First-principles data

| Formula | Symmetry | Case | Theory | Result |
|---|---|---|---|---|
| Al3In3Ga2P2As6 | Cm | - | HSE06 | calculated band gap E_g 1.38 eV |
| rhombohedral InSbO₃ | R3̄ | two-dimensional structure, 1-layer | r2SCAN | E_vac − E_CBM 2.00 eV |